{"formula": "Al on Ni's site in amorphous Ni55W45", "case": "mean over sites", "xc": "PBEsol on r²SCAN geometries", "remark": "not checked against measurements; a learned potential made the glass; only 1 site gave a value; sites were chosen for an easy hop of the host's atom", "barrier to hop into a neighbouring Ni vacancy [eV]": 0.05}